First-principles data

r2SCAN+rVV10 predicts that MnNiSe2O8 [P-3m1] (remark: not the ground state) has a largest local spin magnetic moment μ_spin of 4.508 Bohr magnetons. HSE06 gives the (10-10) surface of FeCo8Ni3 [P-31m] (11.1 Å film) a largest local spin magnetic moment μ_spin of 3.259 Bohr magnetons. optB88-vdW+U predicts that Ba2UMnS2O4 [I4/mmm, no. 139] has a largest local spin magnetic moment μ_spin of 4.542 Bohr magnetons. PBEsol gives the (001) surface of CsTiTe2 [C2/c] (11.8 Å film) a largest local spin magnetic moment μ_spin of 0.897 Bohr magnetons.